Task: estimate the HISS result for tetragonal NiAu₂Zn₃ [P4/mmm, no. 123].
Answer: density of states within about 0.4 eV of the Fermi level 0.249 states/eV per atom

Task: estimate the mBEEF result for hexagonal CuNiO₂ [P6₃/mmc, no. 194].
Answer: density of states within about 0.4 eV of the Fermi level 0.421 states/eV per atom, spin polarisation near the Fermi level 96.51 % and largest spin moment on one atom 1.107 μB